DFT results

Within optB86b-vdW, 3L-WSe2 in the AbA-BcB-CbC configuration (registry given bottom first, anions in caps) (remark: not checked against measurements; sensitive to the choice of valence shells) is found to have an interlayer adhesion energy per interface of 25.05 meV Å⁻².